First-principles data

* Ca3Mg2Ag (No. 123), neutral vacant Ca site (13-fold site), relative to the pure elements, supercell of 24 atoms: LDA (remark: doubtful: it includes the strain energy of another functional's geometry) ΔEf 1.21 eV
* Hf3ZrTi2Ge3 (Amm2): rVV10 (remark: doubtful: it includes the strain energy of another functional's geometry) enthalpy of mixing ΔH_mix from the P-62m end members HfTiGe and HfZrGe 12.50 meV atom⁻¹
* Ti3Co2Cu3 (No. 189), Pd replacing Cu, site fraction 1/9: PBEsol average DOS within approximately ±0.4 eV of the Fermi level 0.702 states/eV per atom
* Cd3Zn4O7 (No. 8), Mn replacing Zn (site 3 of 4), site fraction 1/12: r2SCAN+rVV10 total spin moment ms of the cell 4.92 μ_B, largest local spin magnetic moment μ_spin 4.067 μ_B